{"formula": "YGaS3", "sg": "Ama2, No. 40", "xc": "GW (G₀W₀@r2SCAN)", "calculated minimum direct energy gap [eV]": 3.47, "quasiparticle renormalization factor Z at the VBM": 0.77, "spectral weight of the quasiparticle peak at the CBM": 0.80, "calculated band gap with SOC [eV]": 3.46, "calculated direct gap Eg,dir with spin-orbit coupling included [eV]": 3.46}
{"formula": "IrPTe", "sg": "Pca21", "xc": "DFT-r2SCAN", "compression modulus [GPa]": 164}
{"formula": "UCo5", "sg": "R-3m, No. 166", "xc": "DFT-r2SCAN", "net magnetization [μB/atom]": 0.8}
{"formula": "Li2WSiN4", "sg": "I-4", "xc": "DFT-r2SCAN", "energy separation ΔE to the next valence band [eV]": 0.26}
{"formula": "UTeBr3", "sg": "P2/c, No. 13", "xc": "r2SCAN+rVV10", "E_hull [meV per atom]": 118, "E_coh [eV/atom]": 3.89, "density ρ [g/cm3]": 5.69, "ΔEf with SOC [eV/atom]": -1.298}
{"formula": "LiMgWF6", "sg": "P-31c", "xc": "r2SCAN+U", "hole effective mass mh* in the (001) plane [m_0]": 12}
{"formula": "CeIn2GaBr6", "sg": "P2_1/c, No. 14", "xc": "r2SCAN+U", "cerium site moment [μB]": 1.01}
{"formula": "C15H14N2OS2", "sg": "P-1", "xc": "r2SCAN+rVV10", "number of electrons in occupied 2p states per N atom": 3.4, "centre of gravity of the occupied N 2p states with respect to the top of the valence band [eV]": -6.48, "number of electrons in occupied 3p states per S atom": 4.1, "centre of gravity of the occupied S 3p states with respect to the top of the valence band [eV]": -2.26}
{"formula": "C14H32N2O8P2", "sg": "P-1, No. 2", "xc": "r2SCAN+rVV10", "average Bader volume per C atom [Å3]": 7.4, "average Bader volume per H atom [Å3]": 6.5, "average Bader volume per P atom [Å3]": 19.2, "average Bader volume per O atom [Å3]": 14.1, "average Bader volume per N atom [Å3]": 16.6}
{"formula": "TmCd3", "sg": "Cmcm, No. 63", "xc": "DFT-r2SCAN", "bandwidth of hyperbolic dispersion [eV]": 0.00, "average interband ε₂ between 800 and 2500 nm": 37}
{"formula": "ScVO2(SeO3)2", "sg": "P21/c", "xc": "DFT-r2SCAN", "number of electrons in occupied 3d states per Sc atom": 1.1, "centre of gravity of the occupied Sc 3d states with respect to the top of the valence band [eV]": -3.20, "number of electrons in occupied 3d states per V atom": 2.9, "centre of gravity of the occupied V 3d states with respect to the top of the valence band [eV]": -3.17, "number of electrons in occupied 4p states per Se atom": 2.1, "centre of gravity of the occupied Se 4p states with respect to the top of the valence band [eV]": -4.91}
{"formula": "Sr2Rh5B2", "sg": "R-3m", "xc": "DFT-r2SCAN", "E_form [eV/atom]": -0.5}
{"formula": "TiNbB4", "sg": "P6/mmm", "xc": "DFT-r2SCAN", "mean atoms-in-molecules (AIM) charge on Ti [e]": 1.52, "mean atoms-in-molecules (AIM) charge on Nb [e]": 1.41, "mean atoms-in-molecules (AIM) charge on B [e]": -0.73}
{"formula": "YRuAl", "sg": "Pnma, No. 62", "xc": "DFT-r2SCAN", "lightness in the CIE L*a*b* color space": 82, "CIELAB a*": 0.00, "colour coordinate b*": -4, "C* value in CIELAB color space": 4}
{"formula": "BaAg4S3", "sg": "Cmcm, No. 63", "xc": "DFT-r2SCAN", "E_hull [meV per atom]": 33, "E_coh [eV/atom]": 3.49, "density ρ [g/cm3]": 6.23}
{"formula": "C3H14N2O11S2U", "sg": "P2/c, No. 13", "xc": "r2SCAN+rVV10 shifted to the HSE06 gap", "refractive index n (λ → ∞)": 1.63, "clamped-ion dielectric permittivity ε(∞)": 2.67, "index of refraction at 589 nm": 1.65, "birefringence Δn at long wavelengths": 0.062, "birefringence (λ = 589 nm)": 0.059, "V-number": 45}